r²SCAN on HSE06 geometries predicts that the $\mathrm{K_{Al}}$ defect in aluminum nitride (charge -1, spin 1/2, about Cs symmetry, nucleus: N with 3 Al at 1.88 to 1.91 Å and 1 K at 2.29 Å, with the most spin) (remark: in a test radical the isotropic part was over 25% off the all-electron value) has an a$_{iso}$(¹⁴N) of 45.2 MHz and a ¹⁴N dipolar HFCC A$_{dip}$ (A∥ = A$_{iso}$ + 2A_dip) of 36.3 MHz.
HSE gives the $\mathrm{Li_{Ga}}$-$\mathrm{Fe_{Ga}}$ associate in gallium nitride (charge -2, spin 5/2, about Cs symmetry, nucleus: N with 1 Fe at 1.88 Å, 2 Ga at 1.88 Å and 1 Li at 2.08 Å, 1.88 Å from the atom with the most spin) an a$_{iso}$(¹⁴N) of 5.45 MHz, a ¹⁴N dipolar HFCC A$_{dip}$ (A∥ = A$_{iso}$ + 2A_dip) of 0.89 MHz, a ¹⁴N nuclear quadrupole coupling constant of -1.37 MHz, an EFG asymmetry parameter η of 0.84, an integrated spin magnetization in the atom's Voronoi volume of 0.257 electrons and a site-projected net spin of s character (PAW sphere) of 0.011 electrons.
DD-PBE0 on HSE06 geometries gives the $\mathrm{Mg_{B}}$ defect in boron nitride in F-43m (charge 0, spin 1/2, about C3v symmetry, nucleus: N with 4 B at 1.56 to 1.57 Å, 2.34 Å from the atom with the most spin, mean of 3 alike) an a$_{iso}$(¹⁴N) of 5.19 MHz, a ¹⁴N dipolar HFCC A$_{dip}$ (A∥ = A$_{iso}$ + 2A_dip) of 4.38 MHz, a ¹⁴N nuclear quadrupole coupling constant of 0.53 MHz and an integrated spin magnetization in the atom's Voronoi volume of 0.068 electrons.